compound, case, theory, remark, energy relative to the bulk rutile (P42/mnm) phase and free H2O at 0 K [meV per cation], energy of the crystal that it was cut from relative to the bulk rutile (P42/mnm) phase [meV per cation]
6-cation-layer brookite TiO2(010) slab in vacuum, "indexed on a 9.2 × 5.4 × 5.1 Å cell, with 2 H2O taken up on each face per 47 Å² cell", r2SCAN on r2SCAN+rVV10 geometries, not checked against measurements; these methods wrongly put other TiO2 phases below rutile, 28.0, -28.7